First-principles data

tetragonal Ti6Ga2C (space group No. 123), plane: (0 0 1), along: 1 0 0; PBEsol; ideal shear stress τ_max: 16.05 GPa; shear strain corresponding to the ideal shear strength: 28 %